We ran LDA on NpPd5Al2 [I4/mmm] (remark: not the ground state) and found that its DOS near EF (about ±0.4 eV) is 1.208 states/eV per atom, its spin polarization ratio near the Fermi energy is 79.44 % and its maximum site-projected spin moment is 3.241 Bohr magnetons. When the trigonal Fe7Co2(10-10) surface [P-3m1] (t_film = 6.9 Å) is calculated with PBEsol+DMFT, the max. long-lived d moment (PM state) is 2.587 Bohr magnetons and the max. instantaneous d moment is 2.792 Bohr magnetons. When monoclinic TiGa2F8 [C2/m] is calculated with PET-MAD-S 1.6 (machine-learned potential), the lowest optical phonon frequency at Γ (imaginary shown as negative) is 35.64 cm^-1. As measured, undoped Pb3O4 (red lead, P42/mbc) has a band gap of 2.25 eV. When Cd_Pb (6-fold site) in minium (lead tetroxide) (1 out of 12) is calculated with HSE06 (remark: doubtful: the moment doesn't fit the electron count, so bands are partly filled on this k-mesh), the theoretical max. energy gap near EF is 1.501 eV, the theoretical HOMO-LUMO energy gap ΔEHL is 0.000 eV, the net spin magnetization integrated over the cell is 1.5 Bohr magnetons and the maximum site-projected spin moment is 0.126 Bohr magnetons. When monoclinic Be8PO7 [Cm] (closely spaced impurity pair) is calculated with PBEsol+SOC (remark: doubtful: it includes the strain energy of another functional's geometry), the E_int of the pair (< 0 for attraction) is -4.590 eV. We ran PBEsol+D3(BJ) on a neutral N vacancy in H2HgNCl [Pmma] (40-atom cell) and found that its net spin magnetization integrated over the cell is 1 Bohr magnetons and its maximum site-projected spin moment is 0.189 Bohr magnetons. When the (010) surface of GaAlAsSb [Pmc21] (14.4 Å film) is calculated with TASK, the ionization potential (IP) is 4.80 eV. When tetragonal TaMo2B2 [P4/mbm] is calculated with r²SCAN, the ΔEf is -0.50 eV atom⁻¹. We ran HSE06 on triclinic In2Al2AsSb3 [P1] and found that its theoretical band gap is 0.77 eV. When orthorhombic Cs3RbCd2Sn2Te8 [P222] is calculated with HSE06, the ΔEf is -0.77 eV atom⁻¹. When a neutral Sc-on-Zn antisite in MgSc2Zn [P4/mmm] (32-atom cell, from the pure elements) is calculated with GAM (remark: doubtful: it includes the strain energy of another functional's geometry), the E_f is 1.33 eV. We ran HISS+SOC on orthorhombic CsNa2H2F [Immm] and found that its theoretical direct band gap is 4.496 eV and its hole effective mass (harmonic mean over directions) is 1.000 mₑ. We ran GGA-PBEsol on Sc2IrAl [P4/mmm] and found that its DOS near EF (about ±0.4 eV) is 0.484 states/eV per atom. We ran HSE06 on trigonal K3Ta2PbO9 [P-3m1] and found that its DOS near EF (about ±0.4 eV) is 0.391 states/eV per atom. We ran MACE-MPA-0 (machine-learned potential) on the tetragonal Ta4WC5(110) surface [I4/mmm] (t_film = 8.8 Å) and found that its surface formation energy is 1.73 J m-2. When vanadium substituting for Zr in tetragonal Zr2Ag3 [I4/mmm] (1 out of 10) is calculated with r²SCAN, the substitution energy E_sub is 1.06 eV.